Computed values

(11-20) Ni5Be4Si2 surface (P-3m1), without spin polarization
functional: r2SCAN
electron work function: 5.09 eV

Ga (Pnnm), (110) surface
functional: PBEsol
electron work function: 4.14 eV
observed: Ga (Cmce): work function 4.25 eV